Q: What does PBE+D3(BJ) give for WNbS2Se2 [P3m1]?
A: The lattice constant a is 3.286 Å, the lattice constant c is 12.33 Å, the density is 7.181 g/cm³, the mean distance to the nearest neighbour is 2.478 Å, the shortest distance from W to its first shell of neighbours is 2.424 Å and the longest distance from W to its first shell of neighbours is 2.546 Å.

Task: estimate the DFT-LDA result for Mg2Sn2S3Se [Pm].
Answer: mean electron mass 0.30 m_e

Task: estimate the PBE+U result for Rb3AgMnO4 [C2/c].
Answer: lattice constant a 10.23 Å, lattice constant b 9.979 Å, lattice constant c 7.648 Å and β of the conventional cell 96.50 °

Task: estimate the PET-MAD-S 1.6 (machine-learned potential) result for Au2InGaO4 [C2/m] (-1% uniaxial strain along [001]).
Answer: energy relative to the unstrained cell 0.654 meV/atom and uniaxial stress, positive in tension -1.567 GPa